Calculated properties

| formula | space group | system | method | remark | result |
|---|---|---|---|---|---|
| YAgSSe (001) | P2₁ | 13.0 Å film | HSE | - | electron affinity 4.10 eV |
| ZrCoGe (001) | Pnma | 10.7 Å film | r2SCAN+rVV10 | - | density of states within about 0.2 eV of the Fermi level 0.844 states/eV per atom |
| LaPdGaAl₂ (100) | Imm2 | 8.6 Å film | HSE | - | work function 3.83 eV |
| ZrMoO₅ | C2/c | Cl_O defect (site 2 of 3), 1 in 20 | DD-r2SCANH | - | computed gap between filled and empty levels 3.293 eV; net spin moment of the cell 1 μB |
| Fe5B2 | Cmmm | (100) surface, 7.2 Å film | GGA-PBEsol | - | surface energy 3.25 J/m2 |
| Li₂EuGeS₄ (100) | I-42m | 16.2 Å film | r²SCAN | - | ionization potential 4.54 eV |
| In2Ga2P3As | Cm | Pb substituting for In (next to 4 P), 1 in 8 | vdW-DF | doubtful: it includes the strain energy of another functional's geometry | substitution energy 1.38 eV |
| Mg3PtAu2 | P4/mmm | (110) surface, 9.0 Å film | HSE12s | - | computed band gap 0.00 eV |
| Hf₂TiVN₄ (11-20) | R-3m | 4.6 Å film | HSE | - | computed band gap 0.00 eV |
| RbLiPdF6 | P312 | - | PET-MAD-S 1.6 (machine-learned potential) | - | elastic constant C44 14.45 GPa; Poisson's ratio (Hill average) 0.296; longitudinal speed of sound in a polycrystal 3.625 km/s; transverse speed of sound in a polycrystal 1.950 km/s; elastic Debye temperature 256.3 K |
| HfNiGe | P63mc | (11-20) surface, 8.1 Å film | r²SCAN | - | mean distance to the nearest neighbour 2.438 Å; distance between the film's outermost nuclei 6.334 Å; shortest distance between two atoms 2.395 Å |
| SrZnO₂ | R-3m | - | EV93 | - | electron effective mass 0.60 m_e |
| PrCrO₄ (100) | I4₁/amd | 3.6 Å film | PET-OMat-S (machine-learned potential) | - | surface energy 0.53 J/m2 |
| MoIr₈ | - | slab model of the (100) surface, about 8 Å thick ({110} on the underlying cubic axes), with Pt for the outermost Ir | SOGGA | - | density of states within about 0.2 eV of the Fermi level 1.127 states/eV per atom |
| CaLa₂ZrO₆ (010) | P2₁/c | 12.0 Å film | r2SCAN+D3(BJ)-ATM | - | surface energy 1.25 J/m2 |
| Sr₃BiO₆ | R-3 | - | HSE | - | density of states within about 0.4 eV of the Fermi level 0.839 states/eV per atom; shear modulus (Hill average) 32.54 GPa; Young's modulus (Hill average) 86.10 GPa; elastic constant C11 148.0 GPa; elastic constant C12 77.49 GPa; elastic constant C13 43.18 GPa |
| PuOsB₂ | Pnma | W_Pu defect, 1 in 8 | GGA-PBEsol | - | density of states within about 0.4 eV of the Fermi level 1.201 states/eV per atom; spin polarisation near the Fermi level 71.54 %; net spin moment of the cell 29.53 μB; largest spin moment on one atom 4.020 μB |
| Sc₃Cu₃SiGe₂ | P-62m | - | PET-OMAD-S (machine-learned potential) | - | lowest optical phonon at the zone centre (negative if imaginary) 112.0 cm⁻¹ |
| NpOs₂Si₂ | I4/mmm | - | r2SCAN-L | - | density of states within about 0.2 eV of the Fermi level 0.683 states/eV per atom; spin polarisation near the Fermi level 18.09 %; largest spin moment on one atom 3.497 μB |
| Ta₂NbN₃ | P-6 | Zr_Ta defect (3-fold site), 1 in 12 | r²SCAN | - | lattice constant a 5.225 Å; lattice constant c 2.919 Å; mean distance from the doped site to its 3 nearest neighbours 2.104 Å; change in volume per atom 0.520 % |
| YTi₂S₄I | P4/mmm | - | PET-OMAD-S (machine-learned potential) | - | bulk modulus 60 GPa |
| La₃Ru₂ | R-3c | v_La⁰ defect, 30-atom cell | r2SCAN+SOC | - | density of states within about 0.4 eV of the Fermi level 0.666 states/eV per atom |
| Ta₅Cu (110) | C2/m | 6.4 Å film | GGA-PBEsol | - | surface energy 2.86 J/m2 |
| TiGeO4 | Cm | neutral Ti interstitial, 36-atom cell | HSE | - | computed widest gap near the Fermi level 2.197 eV; computed gap between filled and empty levels 1.149 eV |